Sn2SiS2Se4 (P3m1), at 1 GPa / rVV10 / computed electronic band gap: 0.18 eV
Rb₄TeSe (P4/mmm, tetragonal) / DFT-HSE06 / computed electronic band gap: 2.62 eV
BaCa8As6 (R-3) / DFT-PBEsol / computed electronic band gap: 1.29 eV
rhombohedral Bi2Se3 (R-3m), -1.5% uniaxial strain along [0001] / HSE06+D3(BJ) / computed electronic band gap: 0.49 eV; vs experiment: unstrained Bi2Se3 (tetradymite, R-3m): band gap = 0.27 eV (298 K)